{"compound": "trigonal Pt5Se6Te4", "space_group": "P3m1, trigonal", "system": "under uniaxial strain of +0.75% in the [11-20] direction", "method": "rVV10", "average volume per atom [Å^3/atom]": 23}
{"compound": "tetragonal AlRh2Zn", "space_group": "P4/mmm, tetragonal", "method": "SCAN", "average volume per atom [Å^3/atom]": 13}
{"compound": "Zr4Mo4Al3Ga", "space_group": "Amm2", "system": "-1.2% biaxial strain in the (001) plane", "method": "DFT-HSE06", "average volume per atom [Å^3/atom]": 18}
{"compound": "rhombohedral AgCa2Zn3", "space_group": "R-3m, rhombohedral", "method": "HSEsol+SOC", "average volume per atom [Å^3/atom]": 20}